Calculated properties

When the gas-phase dissociative ionization e⁻ + B(SiH3) → B⁺ + SiH3 + 2 e⁻ is calculated with CCSD(T)//ωB97X-D3(BJ) (remark: not checked against measurements; a structure keeps a stray imaginary mode), the thermodynamic threshold energy at 0 K is 10.76 eV. We ran r²SCAN on HSE06 geometries on the Hᵢ–Hᵢ pair in monoclinic hafnium oxide (P2₁/c) (charge +1, spin 1/2, about C1 symmetry, nucleus: Hf with 7 O at 2.10 to 2.23 Å and 1 H at 2.37 Å, with the most spin) (remark: hardly checked against measurements for such a metal; this charge is never the stable one; the orbital term is left out, and may be large; the isotropic part lacks core polarization) and found that its Hf-177 isotropic HFCC is -19.4 MHz and its ¹⁷⁷Hf anisotropic hyperfine parameter b (A∥ = a + 2b) is 5.37 MHz. When Sc-doped In₂O₃ (Ia-3, 6.25% of In sites substituted, 1.9×10²¹ cm⁻³) (periodic array of neutral dopants, site beside 6 O, at the undoped r2SCAN lattice, site symmetry 2) is calculated with r2SCAN meta-GGA (remark: not checked against measurements; another form is close in energy, and other methods may prefer it), the dopant-induced linear strain normalized to dopant density is -0.84 Å3 and the computed band gap change due to dopant-induced lattice strain alone is 0.027 eV. When HF/Ru(101̄0), clean surface (adsorbed without dissociation, 1.09/nm²) is calculated with r²SCAN+rVV10, the E_def(surface) is 0.01 eV, the E(adsorbate in adsorbed geometry) − E(relaxed free adsorbate) is 0.03 eV, the interaction energy of adsorbate and substrate frozen in their adsorbed geometries is -0.52 eV, the non-local dispersion part of the adsorption energy is -0.11 eV, the ΔZPVE upon adsorption is 0.03 eV and the highest harmonic ν̃ of the adsorbate is 3462 cm⁻¹. When a Zn atom (bonded to 4 O; 3.66 Å from the defect) at an O vacancy (charge 0; the missing O was bonded to 3 In and 1 Zn; nearest metals Zn at 1.6 Å, In at 1.9 Å, In at 2.5 Å, In at 2.9 Å and In at 3.1 Å) in amorphous mixed oxide of indium, gallium and zinc in the atomic proportions 3:1:2 is calculated with HSE06 on r²SCAN geometries (remark: such values missed their lab check; a learned potential made the glass; it may ionize in a larger cell), the zinc-67 quadrupolar coupling C_Q is 31.6 MHz. We ran r2SCAN meta-GGA on an O vacancy holding one H (charge 0; as H on metal; the missing O was bonded to 1 Ga and 2 Zn; nearest metals Zn at 1.8 Å, Zn at 2.1 Å, Zn at 2.7 Å, Zn at 2.8 Å and Ga at 2.8 Å) in amorphous gallium zinc oxide with an atomic Ga:Zn ratio of 1:5 (remark: not checked against measurements; a learned potential made the glass; the structure isn't a minimum in HSE06; this form is never the stable one in HSE06) and found that its In, Ga and H hyperfine-induced ESR width (SD of the full spectrum about its centre) is 41.3 mT, its residual In, Ga and H hyperfine-induced ESR width without the dominant nucleus (SD of the full spectrum about its centre) is 1.1 mT and its participation ratio (PR) of the spin density as a fraction of a roughly 150-atom cell is 0.054. When a Taᵢ center in rhombohedral aluminum fluoride is calculated with G0W0 from r²SCAN + r²SCAN relaxation energies (remark: a lower state may be missing; spin-orbit coupling matters here, and is left out; less sure for a partly filled d or f shell; an unsure finite-size correction; the host's gap may be too narrow; not converged with the cell's size; not checked against measurements), the (+4/+5) transition level above the valence band is 4.04 eV. When PF2 adsorbed on Si-terminated Mo3Si(110) is calculated with optB88-vdW//rev-vdW-DF2 (remark: the same calculation in rev-vdW-DF2 missed its lab check), the energy of formation from HF(g), PH₃(g) and H₂(g) is -1.84 eV. When ZrCo₂Si₂ (zirconium cobalt silicide) (I4/mmm) is calculated with GGA-PBEsol (remark: not checked against measurements), the electron-phonon interaction constant lambda is 0.206, the a-axis transport EPC constant is 0.229, the transport electron-phonon coupling constant λ_tr along c is 0.214 and the ω_log is 24.7 meV. We ran RPBE//rev-vdW-DF2 on dissociation of adsorbed Si₂ into 2 Si adatoms on the Al-terminated Al₃Ti(110) surface and found that its activation energy from the adsorbed reactant is 0.26 eV. We ran DD-PBE0 on a substitutional nitrogen impurity (N_O) in amorphous In-Ga-Zn-O of composition In:Ga:Zn = 1:1:2 (O site coordinated by two Zn (1.98, 2.13 Å) and two In (2.11, 2.21 Å) in the pristine host, Fermi level at CBM, relative to ½N₂ and ½O₂) (remark: a learned potential made the glass; not checked against measurements, and a related check on crystals missed; one site in one model) and found that its defect formation energy, q = +1 is 5.90 eV and its defect formation energy, q = -1 is 3.32 eV. When the reactant complex of the gas-phase oxidative addition Ir(acac)(CO) + SiH2Cl2 → Ir(SiH2Cl)(acac)Cl(CO) (singlet; acac: acetylacetonate) is calculated with ωB97X-D3(BJ), the entropy change from the isolated reactants at 298 K and 1 bar is -172.3 J/(mol K), the oxygen–silicon interatomic distance for the additional bond joining the reactants is 2.40 Å, the Mayer bond order of the additional O–Si bond between the two reactants is 0.15 and the net Hirshfeld charge on the first reactant moiety is -0.10 e.